DFT results

1. bare InN(11$\bar{2}$0) surface, reaction Sc (adatom) + In (top layer) → Sc (top layer) + In (adatom) (incorporation of an adatom), lateral cell area of 1.40 nm²: RPBE//r2SCAN+rVV10 (remark: not checked against measurements) incorporation energy (negative if favourable) -3.37 eV
2. otherwise H-terminated Si(001)-2×1, band of the Ge-H stretch of GeH bonded to Ge and two Si (2 modes per cell) at the reacting site after the step Cl* + H* → HCl(g) (with one atom from each of two neighbouring top atoms that aren't dimerised (GeH-Cl and GeH-H); each site atom also has an outer H), A$_{cell}$ = 2.4 nm²: rev-vdW-DF2 (remark: the product may have lower forms) harmonic wavenumber (intensity-weighted mean) 1982 cm-1
3. CoAl (Pm$\bar{3}$m, cubic), free-standing wire, 0.45 nm across and running along [100],, 4-atom Al$_2$Co$_2$ repeat unit, axial transport at 300 K: r2SCAN on rescaled PBEsol geometries (remark: not checked against measurements) ballistic conductance 2.43 G₀, ballistic conductance per cross-sectional area 1.18 ×10¹⁵ S/m², ratio to the bulk's ballistic conductance per area 2.84, ratio to the bulk's conductivity (at the same constant relaxation time) 4.29, share of the ballistic conductance in the majority spin channel 82 %
4. reaction Ir(C2H4)2(acac)(g) + 0.05072 (CH3)3CNH2(g) → Ir(s) + 19/23 Hacac(g) + 0.2246 CH3CCH(g) + 2 C2H4(g) + 0.05072 HCN(g) + 8/23 CO(g), Hacac: acetylacetone (enol), acac: acetylacetonate: RPBE//rev-vdW-DF2 (remark: this method missed its lab check, putting depositions too far uphill) electronic reaction energy 0.28 eV, reaction free energy with each gas at 1 bar (200 °C) -1.78 eV, reaction free energy with each gas at 1 bar (300 °C) -2.17 eV, reaction free energy with each gas at 1 bar (400 °C) -2.55 eV
5. bare W(110) surface, reaction Hf(NMe2)4 → C8H23HfN4* + H* (by C-H scission; Hf(NMe2)4 = tetrakis(dimethylamido)hafnium) at a full inhibitor layer of acetylacetone (enol) (bound by Hacac → C5H7O2* + ½ H2; 2.7 per nm²), slab cell with a surface area of 1.48 nm²: optB88-vdW//r2SCAN+rVV10 (remark: not checked against measurements; an unconfirmed saddle) transition-state energy (relative to the separated reactants) 0.94 eV, activation barrier (from the adsorbed state) 1.87 eV, shift of the transition-state energy by the inhibitor (inhibited less uninhibited surface, each at its best site) 3.86 eV
6. TaH$_2$(ads) on TaSi$_2$(10$\bar{1}$2) with Si termination: optB88-vdW//rev-vdW-DF2 (remark: the same calculation in rev-vdW-DF2 missed its lab check; the surface itself rearranges) formation energy (against Ta(s) and H2(g)) -0.24 eV
7. bare Mo(110) surface, reaction SiMe3(NMe2) → C5H14NSi* + H* (by C-H scission; SiMe3(NMe2) = (dimethylamino)trimethylsilane), 1.12 nm² supercell, gas pressure 10 Pa: transition-state theory on rev-vdW-DF2//r2SCAN+rVV10 (remark: this method missed its lab check on sticking probabilities) Arrhenius activation energy of the reaction from the adsorbed state (250 °C) 0.29 eV, log10 of the rate constant of the reaction from the adsorbed state in s⁻¹ (250 °C) 9.2, log10 of the reverse rate constant in s⁻¹ (250 °C) 0.8, log10 of the reaction probability per collision (250 °C) -0.1
8. Ga- and Ta-codoped o-Hf$_{0.5}$Zr$_{0.5}$O$_2$ (Pca2₁), Ga at 6.25% and Ta at 6.25% of the cation sublattice, zero pressure, single Hf$_{14}$Zr$_{14}$Ga$_2$Ta$_2$O$_{64}$ SQS realization, uniform (no nucleation or domain walls) switching through the tetragonal phase: r2SCAN+rVV10 (remark: this method missed its lab check; real films switch at far lower fields) intrinsic coercive field from the path's steepest slope (forward) 9.1 MV/cm, intrinsic coercive field from the path's steepest slope (backward) 10.5 MV/cm
9. single iridium adatom at the B-type step edge, with its triangular microfacet, on rhodium (111): GGA-PBEsol (remark: the same calculation in r2SCAN+rVV10 missed its lab check on metal adatoms; one such structure, met by chance) adsorption energy from the free atom, once it has entered or rearranged the surface -7.632 eV
10. the aqueous cleavage of the Si-N bond of Si(NHSiH3)2F-NHSiH3 (a cluster model of silicon nitride) by HF with H3PO4, 3 further explicit waters, etchant at 1 mol/L, its parts already together, associative path: r2SCAN-D4/SMD//B3LYP-D4 (remark: this method missed its lab check) Gibbs energy of the reactant complex relative to the separated reactants (25 °C) 13.2 kJ/mol, Gibbs energy of the first transition state relative to the separated reactants (Si-F forms and H transfer, 25 °C) 34.8 kJ/mol, Gibbs energy of the first intermediate relative to the separated reactants (adduct, 25 °C) -15.7 kJ/mol, Gibbs energy of the second transition state relative to the separated reactants (2 H transfers, 25 °C) -3.9 kJ/mol, Gibbs energy of the second intermediate relative to the separated reactants (adduct, 25 °C) -6.5 kJ/mol, Gibbs energy of the third transition state relative to the separated reactants (Si-O forms, 25 °C) 8.2 kJ/mol
11. hydroxylated monoclinic HfO$_2$ ($\bar{1}$11) facet with 2.3 terminal OH and 2.3 μ-OH groups per nm², surface Hf atom (bonded to 6 O and H; 1.6 Å below the adsorbate-free surface's top heavy atom) beside reacted SiH3Cl (split into SiH3 (on Hf and O) and Cl (on Hf)), θ = 0.76 nm⁻²: PBEsol ΔSCF on r2SCAN+rVV10 geometries (remark: its lab check passed, but had no case like this; other products may be lower; less sure for a transition metal in a compound) core-level Hf 4f7/2 binding-energy shift (relative to the substrate's own line) 0.16 eV
12. reaction Al(C2H5)* + H* → Al* + C2H6* on Al-terminated θ-CuAl2(001): harmonic transition-state theory on r2SCAN+rVV10//rev-vdW-DF2 (remark: the same calculation in rev-vdW-DF2 missed its lab check on barriers) log10 of the backward rate constant in s⁻¹ (300 °C, per site at unit coverages) -4.0
13. aqueous cleavage of the Si-O bond of Si(CH(CH3)2)(OH)2-OSiH3 (a cluster model of a low-k film or a silane's monolayer) by HF with H3O⁺, reactants plus 3 explicit H2O, preformed etchant complex conc. 1 M, associative mechanism: ωB97M-V/C-PCM//B3LYP-D4 (remark: this method missed its lab check) Gibbs energy of the third intermediate relative to the separated reactants (adduct, 25 °C) 41.2 kJ/mol, Gibbs energy of the product complex relative to the separated reactants (25 °C) 10.0 kJ/mol
14. β-Si$_3$N$_4$ (P6$_3$/m, hexagonal), point defect V$_{\mathrm{Si}}$, M$_{tot}$ = 1 μ_B at q = -1, M$_{tot}$ = 0 μ_B at q = -2: HISS (remark: such values missed their lab check) relaxation energy (charge -1, from the geometry of charge -2) 1.00 eV, Huang Rhys factor (charge -1, from the geometry of charge -2) 15, effective phonon energy (charge -1, along the -1/-2 configuration coordinate) 60 meV, relaxation energy (charge -2, from the geometry of charge -1) 1.11 eV, Huang Rhys factor (charge -2, from the geometry of charge -1) 16, effective phonon energy (charge -2, along the -1/-2 configuration coordinate) 61 meV
15. InGaZnO4 (P2/m), Ag on Ga's site, Ga and Zn ordered in rows, charge -1, spin 1/2, about Cs symmetry, nucleus: Ga with 5 O at 1.90 to 1.97 Å, 3.08 Å from the atom with the most spin: DD-PBE0 on HSE06 geometries quadrupole coupling eQVzz/h of ⁶⁹Ga -10.8 MHz, net spin on the atom (in its Voronoi cell) -0.002 electrons
16. aqueous cleavage of the Sb-O bond of Sb(OH)2-OSb(OH)2 (a cluster model of the native oxide of a III-V compound of Sb) by H3PO4, 3 additional explicit water molecules, 1 M etchant, associative pathway, not the lowest path found: ωB97M-V/SMD//B3LYP-D4 (remark: this method missed its lab check; rough, as a constrained structure stands in for a saddle) Gibbs energy barrier at 25 °C (largest rise from the reactants or any minimum reached first) 27.1 kJ/mol
17. zinc-blende BP (F-43m), Ga on B's site, neutral, 1e20 defects/cm³: r2SCAN + T-matrix and Boltzmann transport (remark: this method missed its lab check) mean phonon-defect scattering rate (1.5 THz) 0.16 ns⁻¹, mean phonon-defect scattering rate (2 THz) 0.60 ns⁻¹, mean phonon-defect scattering rate (3 THz) 5.3 ns⁻¹, mean phonon-defect scattering rate (4 THz) 64 ns⁻¹, mean phonon-defect scattering rate (6 THz) 110 ns⁻¹, mean phonon-defect scattering rate (8 THz) 100 ns⁻¹
18. amorphous Al$_2$O$_3$ film surface with an areal OH density of 7.2/nm², reaction C2H2N3* + H2 → triazole + H* at a full inhibitor layer of 1,2,4-triazole (bound by triazole + OH* → C2H2N3* + H2O; 2.7 per nm²), 1.11 nm² supercell, gas pressure 10 Pa: transition-state theory on r2SCAN+rVV10 (remark: this method missed its lab check on layers' densities and losses; one patch of a glass that a learned potential made; the slab has a lower form) Arrhenius activation energy of the reaction from the adsorbed state (250 °C) 2.67 eV, log10 of the prefactor of the reaction from the adsorbed state in s⁻¹ (250 °C) 11.9, log10 of the rate constant of the reaction from the adsorbed state in s⁻¹ (250 °C) -13.8, log10 of the reverse rate constant in s⁻¹ (250 °C) 6.8, Arrhenius activation energy of desorption of the gaseous product (250 °C) 0.90 eV, log10 of the prefactor of desorption of the gaseous product in s⁻¹ (250 °C) 18.2
19. dissociation step *cyclo[CH(SiCl)CHCHCHCH] → *C5H5 + *SiCl on TiSi(210) (Si-terminated, axes b < c < a): r2SCAN+rVV10//rev-vdW-DF2 (remark: not checked against measurements) reaction energy (each species adsorbed separately) -0.08 eV
20. InP (F-43m), ordered alloy with Ga on 1 of 4 In sites, neutral In3GaP4 cell of symmetry P-43m, in shear on (111) along [11-2], other stresses relaxed: r²SCAN volume change (at 42% shear strain) -6.0 %, volume change (at 45.5% shear strain) -7.2 %
21. gas-phase bond fission of InCl$_2$Br yielding InClBr + Cl: ωB97M-V//ωB97X-D3(BJ) (remark: not checked against measurements) bond dissociation energy at 0 K 3.68 eV
22. Si$_3$Ge:Te (P-4m2, [Te] = 7.5×10²⁰ cm⁻³, 6.25% of Ge sites), non-SOC calculation, ordered alloy host at its undoped r2SCAN lattice constants, periodic neutral impurity array: r²SCAN (remark: the same calculation in HSE06 missed its lab check) theoretical change in the band gap (undoped host with as many electrons in jellium) -0.006 eV
23. polar orthorhombic (Pca21) HfO2 with Al on 12.5% of the cation sites and compensating vacancies on 3.12% of the O sites, (111) film at 0% biaxial strain, one quasi-random Hf28Al4O62 cell: r2SCAN+rVV10 (remark: a more distorted form of the stress-free polar phase is lower) mean Bader charge of Al 2.59 e, mean Bader charge of Hf 2.72 e, mean Bader charge of O -1.40 e
24. amorphous form of Ga$_2$O$_3$, O atom (bonded to 3 Ga; 2.61 Å from the defect) at interstitial H (charge +1; as a hydroxyl; nearest metals Ga at 2.4 Å, Ga at 2.4 Å, Ga at 2.7 Å, Ga at 2.7 Å and Ga at 2.7 Å): LAK on r2SCAN geometries (remark: such values missed their lab check; a learned potential made the glass) quadrupole coupling C_Q of ¹⁷O 5.20 MHz
25. free pair of neutral silicon and nickel atoms, lowest electronic state found, positive when Ni carries the partial positive charge: scalar-relativistic r2SCAN dipole moment (1.8 Å apart) 0.75 D
26. Al_Hf–V_O complex at the 180° (100) domain wall in orthorhombic Pca2_1 HfO$_2$, for a complex in the +1 charge state at (0, 0, 0) and (0.25, -0.25, -0.25) of the nonpolar parent cell, one per 51 Å² of wall, 3-fold oxygen site, tetragonal distortion unreversed, polar layers in registry: r2SCAN+rVV10 shortest bond of Al (at its best place at the wall) 1.83 Å, Bader charge of Al (at its best place at the wall) 2.58 e, shortest bond of Al (in its preferred domain) 1.83 Å, Bader charge of Al (in its preferred domain) 2.58 e
27. NiSi2 (Fm-3m): GGA-PBEsol lattice constant a 5.3899 Å [lab value: a = 5.395 Å (fluorite)]
28. Mo$_3$Si(110) slab with one W atom substituted at the Mo site 4.1 Å below its Si-terminated surface: RPBE on rescaled rev-vdW-DF2 geometries (remark: the same calculation in rev-vdW-DF2 missed its lab check on pure metals) substitution energy (W taken from solid W, Mo returned to solid Mo) 0.35 eV
29. amorphous Ta$_2$O$_5$ film surface with an areal OH density of 4.7/nm², reaction [C4H9O3P]H* + HfCl4 → [C4H9O3P]HfCl3* + HCl at a full inhibitor layer of butylphosphonic acid (bound by BuPO3H2 + OH* → PC4H10O3* + H2O; 4.7 per nm²), less one molecule per cell,, 1.27 nm² supercell, gas pressure 10 Pa: transition-state theory on r2SCAN+rVV10 (remark: not checked against measurements; from a constrained structure, not a true saddle; one patch of a glass that a learned potential made; the products lie above the transition state; the reference layer relaxed to a lower form; the slab has a lower form; with estimated vibrations) Arrhenius activation energy of the reaction from the adsorbed state (250 °C) 0.57 eV, log10 of the prefactor of the reaction from the adsorbed state in s⁻¹ (250 °C) 13.1, log10 of the rate constant of the reaction from the adsorbed state in s⁻¹ (250 °C) 7.6, log10 of the reaction probability per collision (250 °C) 0.0
30. gas-phase dissociation PH2Et⁺ → PH2⁺ + C2H5: ωB97M-V//ωB97X-D3(BJ) (remark: not checked against measurements) dissociation energy at 0 K 3.82 eV
31. wurtzite GaN with In on 25% of the cation sites, stress-free, one quasi-random Ga36In12N48 cell, single domain: LDA (remark: the same calculation in r2SCAN+rVV10 missed its lab check) piezoelectric constant d33 3.9 pm/V, piezoelectric constant d31 -2.0 pm/V, piezoelectric constant d15 -4.4 pm/V, piezoelectric constant d33,f of a clamped film (along c) 2.72 pm/V
32. HfF$_4$ in amorphous form, reaction HfBr3* + F* → Hf vacancy + HfFBr3(g) at a top Hf atom (originally bonded to 6 F), A = 1.39 nm² per surface cell: RPBE//r2SCAN+rVV10 (remark: not checked against measurements; a state may be metastable; one site of one small amorphous model) desorption energy of the etch product -0.11 eV